La6IrO12 (R-3) by revPBE0 (remark: doubtful: the run may have ended in a false, metastable or unconverged electronic or spin state) -> magnetic moment 0.05 Bohr magnetons per atom